Formula	Space group	Method	Remark	Result
CsRb3Tl2In2Te4	Pm	HSE06	-	harmonic average of the effective mass of holes over crystal directions 0.817 m0; energy of mixing ΔE_mix (reference states: Cs2TlInTe2 and Rb2TlInTe2, both in space group Pm) 1.187 meV per atom
K2Bi2O2SSe	P4mm	rVV10	-	harmonic average of the effective mass of holes over crystal directions 1.040 m0
YInGaAlAs4	Pm	optPBE-vdW	-	harmonic average of the effective mass of holes over crystal directions 0.764 m0
I8Br3Cl	P1	r²SCAN+D3(BJ)	doubtful	harmonic average of the effective mass of holes over crystal directions 1.050 m0
Al5As2Sb3	Imm2	LDA	-	harmonic average of the effective mass of holes over crystal directions 0.300 m0
Na2InI3	Immm	WC	-	harmonic average of the effective mass of holes over crystal directions 0.466 m0
Cu2InAlSeS3	P1	r2SCAN	-	harmonic average of the effective mass of holes over crystal directions 0.552 m0
Cd4BeS5	I-4m2	r2SCAN	-	harmonic average of the effective mass of holes over crystal directions 0.405 m0
HgZn4S3Te2	Imm2	vdW-DF-C09	-	harmonic average of the effective mass of holes over crystal directions 0.487 m0
Bi4SeTe5	C2/m	r²SCAN+D3(BJ)	-	harmonic average of the effective mass of holes over crystal directions 0.176 m0; maximum phonon frequency at Γ (simulation cell) 150.7 cm^-1
MgAu2SiSSe3	Cm	PBEsol	doubtful	harmonic average of the effective mass of holes over crystal directions 0.164 m0
KPbSb	P63mc	AM05	-	harmonic average of the effective mass of holes over crystal directions 0.312 m0
Au2GaAlO4	Pmma	SG4	doubtful: the gap is so narrow that the bands may be inverted	harmonic average of the effective mass of holes over crystal directions 0.707 m0
K2Li2TeSe	Pmc21	r2SCAN	-	harmonic average of the effective mass of holes over crystal directions 0.742 m0; maximum phonon frequency at Γ (simulation cell) 317.8 cm^-1; energy of mixing ΔE_mix (reference states: KLiTe and KLiSe, both in space group Pnma) 14.91 meV per atom
Sr3CdS4	Pm-3m	r²SCAN+D4+SOC	doubtful	harmonic average of the effective mass of holes over crystal directions 0.363 m0
Mg3ZnSi2O8	Cm	PBEsol	doubtful	harmonic average of the effective mass of holes over crystal directions 2.063 m0
Mg4ZnS4Te	I-4	OFR2	doubtful	harmonic average of the effective mass of holes over crystal directions 0.744 m0
MgHg3S2Te2	R3m	HISS	doubtful: the gap is so narrow that the bands may be inverted	harmonic average of the effective mass of holes over crystal directions 0.159 m0
GeSi4C5	R3m	r2SCAN	-	harmonic average of the effective mass of holes over crystal directions 0.498 m0
CsMg2Cd2Bi3	P4mm	r2SCAN	doubtful: the gap is so narrow that the bands may be inverted	harmonic average of the effective mass of holes over crystal directions 0.211 m0
AgZnInSe3	Cm	AK13	doubtful	harmonic average of the effective mass of holes over crystal directions 1.027 m0
Fr2NaGaCl3F3	Fmm2	PBEsol	-	harmonic average of the effective mass of holes over crystal directions 1.215 m0; maximum phonon frequency at Γ (simulation cell) 505.0 cm^-1
SnBi4Se7	P-3m1	LDA	doubtful: the gap is so narrow that the bands may be inverted	harmonic average of the effective mass of holes over crystal directions 0.186 m0
KCd2InSe4	I-42m	r2SCAN	-	harmonic average of the effective mass of holes over crystal directions 0.474 m0